Compound; Space group; System; Method; Remark; Result
Cu2SiS3; Cmc21; electrons; r²SCAN + spin-orbit coupling; -; "Seebeck coefficient at 300 K (doping 1e+18 per cm³) -547 μV/K; Seebeck coefficient at 300 K (doping 1e+19 per cm³) -351 μV/K; Seebeck coefficient at 300 K (doping 1e+20 per cm³) -169 μV/K; Seebeck coefficient at 300 K (doping 1e+21 per cm³) -51 μV/K"
cubic Cs2CdFe(CN)6; Fm-3m, No. 225; -; r²SCAN; "has imaginary modes; without LO-TO splitting"; highest zone-center phonon 2195 cm-1
SrFe3(PO4)3; Imma; at 600 K; r²SCAN+U; -; "frequency below which heat is carried in 100 nm grains (50%) 72 cm-1; frequency below which heat is carried in 100 nm grains (90%) 361 cm-1"
hexagonal Ca3Ir(CN)3; P63/m, No. 176; p-type transport; r²SCAN + spin-orbit coupling; The undoped crystal's own electrons and holes change the coefficient by 10 μV/K or more up to 10¹⁸ per cm³ at 600 K and up to 10¹⁹ at 900 K, and the second set's often at heavier doping and lower temperature too. Those values, of which some even have their sign reversed, hang on the gap, and on giving electrons and holes the same relaxation time. r2SCAN usually makes a gap too narrow. HSE06 gives these bands a gap of 1.43 eV; "highest power factor over relaxation time (300 K) 26 ×10¹⁰ W/(m K² s); highest power factor over relaxation time (600 K) 26 ×10¹⁰ W/(m K² s); highest power factor over relaxation time (900 K) 22 ×10¹⁰ W/(m K² s)"